Simulation summary

compound & symmetry & system & theory & remark & result & measured \\
\hline
tetragonal CsBa3CN5F4 & P-42m, no. 111 & - & DFT-HSE06 & - & calculated Eg^dir 4.11 eV & - \\
orthorhombic Nb3C2 & Fddd, no. 70 & - & DFT-r2SCAN & - & bulk elastic modulus 236 GPa & - \\
rhombohedral tin sesquioxide & R-3, no. 148 & scheme: MBD-FI, parts: layers & HSE06 without dispersion (on r2SCAN+rVV10's structures) & - & exfoliation energy (HSE06, no vdW correction) -1.3 meV/Å² & - \\
Al4SiC4 & P63mc & - & DFT-r2SCAN & - & crystallographic density Dx 3.04 g cm⁻³; ΔE vs. competing phases 51 meV per atom; atomisation energy per atom 5.69 eV atom⁻¹ & density = 3.03 g/cm³ (hexagonal) \\
cubic OsNb3N & Im-3, no. 204 & - & DFT-r2SCAN & - & cell volume per atom 15 Å³ per atom & - \\
tetragonal lithium chromium titanate & P4_122, no. 91 & neutral O-site vacancy & r2SCAN+U & - & ΔM_tot per vacancy 0.00 μ_B & - \\
BiScSn6O16 & C2/m & - & DFT-r2SCAN & - & formation enthalpy -1.9 eV atom⁻¹ & - \\
hexagonal Sr2CN2F2 & P6_3/mmc, no. 194 & - & r2SCAN+rVV10 & - & formation enthalpy -2.4 eV atom⁻¹ & - \\
monoclinic WSnTiO7 & P2_1/c, no. 14 & - & r2SCAN+rVV10 & - & magnetic moment 0.0 μB per atom & - \\
monoclinic SbO5P & C2/c, no. 15 & - & r2SCAN+rVV10 & - & crystallographic density Dx 4.49 g cm⁻³; ΔE vs. competing phases -106 meV per atom; atomisation energy per atom 4.93 eV atom⁻¹ & - \\
monoclinic Mg5Pb5Ag8Li2S20 & C2, no. 5 & neutral Ag-site vacancy & r2SCAN+rVV10 & - & ΔM_tot per vacancy 0.00 μ_B & - \\
tetragonal Ru3Zr2Tb & P4/mmm, no. 123 & (110) facet & DFT-r2SCAN & - & surface formation energy 2.1 J/m^2 & - \\
monoclinic W9S17 & C2/m, no. 12 & - & r2SCAN+rVV10 & - & magnetic moment 0.0 μB per atom & - \\
orthorhombic IrRu2V & Cmcm, no. 63 & (041) facet & DFT-r2SCAN & - & surface formation energy 2.9 J/m^2 & - \\
tetragonal Pd5GeTe2 & I4/mmm, no. 139 & (001) facet & DFT-r2SCAN & - & work function 4.6 eV & - \\
orthorhombic GaLiRb2As2 & Ibam, no. 72 & (010) facet & r2SCAN+rVV10 & - & semi-local DFT ionization potential (IP) 1.69 eV; electron affinity χ from a semilocal functional 0.19 eV & - \\
trigonal Zr2KAsN2 & P-3m1, no. 164 & - & DFT-HSE06 & - & calculated band-gap energy 0.0 eV & - \\
rhombohedral ZnCdGe2O6 & R-3, no. 148 & - & DFT-r2SCAN & - & cell volume per atom 11 Å³ per atom & - \\
orthorhombic CaTe2O5 & Pbcn, no. 60 & - & r2SCAN+U, scaled to measurement & - & Mn²⁺ luminescence energy from r2SCAN+U 2.12 eV & - \\
hexagonal TaGaBa2O6 & P6_3mc, no. 186 & (0001) facet & DFT-r2SCAN & - & surface formation energy 1.3 J/m^2 & - \\
trigonal GaTiSc2 & P-3m1, no. 164 & - & DFT-r2SCAN & - & crystallographic density Dx 4.37 g cm⁻³; ΔE vs. competing phases 52 meV per atom; atomisation energy per atom 4.25 eV atom⁻¹; density of states at the Fermi level 0.81 per eV per atom & - \\
monoclinic Ga3Ru2Mn & C2, no. 5 & - & DFT-r2SCAN & - & bulk elastic modulus 172 GPa & - \\
hcp iron & - & (20-21) facet & DFT-r2SCAN & perhaps lowered by a distortion & surface formation energy 1.8 J/m^2 & Fe (bcc, Im-3m): mean surface energy = 2.1 J/m² \\
rhombohedral VTiC2 & R-3m, no. 166 & - & r2SCAN+rVV10 & - & cell volume per atom 9 Å³ per atom & - \\
tetragonal Sc2Zn2Sr3As2O5 & I4/mmm, no. 139 & - & DFT-r2SCAN & - & formation enthalpy -2.6 eV atom⁻¹ & - \\
tetragonal Ir3Si & I4/mcm, no. 140 & (112) facet & DFT-r2SCAN & - & surface formation energy 2.7 J/m^2 & - \\
KBaPdTaO6 & R3m & (10-11) surface & r2SCAN+rVV10 & may be polar & surface formation energy 1.2 J/m^2 & - \\
Be2AsBr & I-42d & - & DFT-HSE06 & - & calculated Eg^dir 3.14 eV & - \\
kesterite SnBeCu2S4 & - & - & DFT-r2SCAN & - & formation enthalpy -0.6 eV atom⁻¹ & - \\
monoclinic MoTiZnBi2O9 & Cm, no. 8 & (010) facet & HSE06, as a correction to r2SCAN+rVV10 & - & IP_HSE06 9.80 eV; HSE06 electron affinity of the most stable surface 7.12 eV & - \\
Na2HfAs2 & Ibam & - & a learned potential, on a structure that the potential relaxed and DFT didn't & - & volume after relaxation with a machine-learning interatomic potential instead of DFT 27.49 Å³ per atom; MLIP formation energy (MLIP-relaxed structure, no DFT relaxation) -0.670 eV atom⁻¹; energy relative to competing phases from a machine-learning potential, on a geometry optimized with the potential but not with DFT 131 meV per atom & - \\
triclinic CdMg11Sb6N18 & P1, no. 1 & - & DFT-r2SCAN & - & crystallographic density Dx 4.59 g cm⁻³; ΔE vs. competing phases 31 meV per atom; atomisation energy per atom 3.83 eV atom⁻¹ & - \\